Calculated properties

HSE06 gives H(i)-Al(Y) in bixbyite Y2O3 (in its lowest form at each charge) (remark: the supercell may bias an open shell's anisotropy; not checked against measurements) a change in formation energy at a hydrostatic volume change of -1.5% (charge +2, Fermi level at the valence band top) of -70 meV, a change in formation energy at a hydrostatic volume change of +1.5% (charge +2, Fermi level at the valence band top) of 53 meV, a change in formation energy at -2% biaxial strain in the (001) plane in the most favourable orientation (charge +2, Fermi level at the valence band top) of -122 meV, a change in formation energy at +2% biaxial strain in the (001) plane in the most favourable orientation (charge +2, Fermi level at the valence band top) of 66 meV, a change in formation energy at -1% strain under uniaxial stress along [110] in the most favourable orientation (charge +2, Fermi level at the valence band top) of -59 meV and a change in formation energy at +1% strain under uniaxial stress along [110] in the most favourable orientation (charge +2, Fermi level at the valence band top) of -46 meV. PBEsol on r²SCAN geometries predicts that slip by [010] on (001) in Ga2O3 in C2/m (between atomic planes 0.72 Å apart, axes b < c < a) (remark: not checked against measurements) has a unstable stacking fault energy (also relaxed sideways) of 517 mJ/m².